## bare W(100), one impact of a neutral 15 eV He atom, incident along the normal, on a line that passes 0.19 Å from W 1.5 Å below the top and 0.21 Å from W 4.7 Å below the top, slab at 0 K, depths below the host's highest atom, negative above it
r²SCAN molecular dynamics results
remark: one trajectory, not a mean
instantaneous projectile kinetic energy (t = 0.5 fs): 14.89 eV
instantaneous projectile kinetic energy (t = 2.9 fs): 14.64 eV
instantaneous projectile kinetic energy (t = 5.4 fs): 14.03 eV
instantaneous projectile kinetic energy (t = 7.9 fs): 12.76 eV
instantaneous projectile kinetic energy (t = 10.6 fs): 10.93 eV
instantaneous projectile kinetic energy (t = 14.2 fs): 0.93 eV

## graphite (0001) substrate, one impact of a neutral 5 eV Ar atom, incident at 45° from the normal, on a line that passes 1.26 Å from C at the top and 0.43 Å from C at the top, slab at 0 K, depths below the host's highest atom, negative above it
r²SCAN molecular dynamics results
remark: the total energy wasn't well conserved; one trajectory, not a mean
instantaneous projectile kinetic energy (t = 1.3 fs): 5.03 eV
instantaneous projectile kinetic energy (t = 15.6 fs): 4.92 eV
instantaneous projectile kinetic energy (t = 28.6 fs): 4.31 eV
instantaneous projectile kinetic energy (t = 44.2 fs): 2.82 eV
instantaneous projectile kinetic energy (t = 62.4 fs): 2.27 eV
instantaneous projectile kinetic energy (t = 80.6 fs): 2.45 eV

## clean (111)-oriented platinum surface, one impact of a neutral 14.3 eV Xe atom, incident at 45° from the normal, on a line that passes 1.34 Å from Pt at the top and 1.03 Å from Pt at the top, slab at 0 K, depths below the host's highest atom, negative above it
r²SCAN molecular dynamics results
remark: one trajectory, not a mean
instantaneous projectile kinetic energy (t = 89.4 fs): 8.70 eV
instantaneous projectile kinetic energy (t = 97 fs): 6.55 eV
instantaneous projectile kinetic energy (t = 131.4 fs): 6.16 eV
instantaneous projectile kinetic energy (t = 173.1 fs): 7.16 eV
instantaneous projectile kinetic energy (t = 213 fs): 7.19 eV
instantaneous projectile kinetic energy (t = 253.1 fs): 7.13 eV

## p(2×2) asymmetric-dimer model of clean Si(100), one impact of a neutral 25 eV H atom, incident along the normal, aimed at a point 0.1 Å from the highest Si atom, on a line that passes 0.10 Å from Si at the top and 1.82 Å from Si 1.4 Å below the top, slab at 0 K, depths below the host's highest atom, negative above it
r²SCAN molecular dynamics results
remark: the pseudopotentials make the closest collision's repulsion too low; one trajectory, not a mean
instantaneous projectile kinetic energy (t = 5.4 fs): 24.16 eV
instantaneous projectile kinetic energy (t = 6.4 fs): 22.74 eV
instantaneous projectile kinetic energy (t = 7.3 fs): 21.69 eV

## fluorinated m-HfO$_{2}$($\bar{1}$11) (18.3 F/nm²), one impact of a neutral 35 eV Ar atom, incident along the normal, on a line that passes 1.14 Å from F 1.0 Å above the top and 1.30 Å from Hf 0.5 Å below the top, slab at 0 K, depths below the host's highest atom, negative above it
r²SCAN molecular dynamics results
remark: one trajectory, not a mean
instantaneous projectile kinetic energy (t = 1 fs): 35.02 eV
instantaneous projectile kinetic energy (t = 6 fs): 34.91 eV
instantaneous projectile kinetic energy (t = 11 fs): 33.70 eV
instantaneous projectile kinetic energy (t = 16.3 fs): 28.04 eV
instantaneous projectile kinetic energy (t = 18.5 fs): 24.77 eV
instantaneous projectile kinetic energy (t = 22.2 fs): 21.25 eV